{"formula": "Ru(0001) slab, initially bare, with Br surface coverage of 4.0 atoms per square nanometre", "case": "0.76 nm² cell", "xc": "r2SCAN+rVV10", "remark": "from a provisional projection", "mean Br-Ru ICOHP (added Br bonded to 3 Ru, in an fcc hollow) [eV]": -1.73, "mean Br-Ru bond order ICOBI (added Br bonded to 3 Ru, in an fcc hollow)": 0.28}
{"formula": "initially clean RuAl(110) after adsorption of 12.0 Br atoms per nm²", "case": "1.00 nm² cell", "xc": "r2SCAN+rVV10", "remark": "a rebuilt layer, which a real surface needn't reach; from a provisional projection; r2SCAN+rVV10's magnetism here may be an artefact", "mean Br-Ru ICOHP (added Br bonded to 1 Al and 2 Ru) [eV]": -1.61, "mean Br-Ru bond order ICOBI (added Br bonded to 1 Al and 2 Ru)": 0.28, "mean Br-Al ICOHP (added Br bonded to 1 Al and 2 Ru) [eV]": -4.19, "mean Br-Al bond order ICOBI (added Br bonded to 1 Al and 2 Ru)": 0.54}